{"compound": "Na2ScO6I(11-20)", "space_group": "R-3, No. 148", "system": "8.2 Å thick", "method": "HISS", "calculated band-gap energy [eV]": 2.9}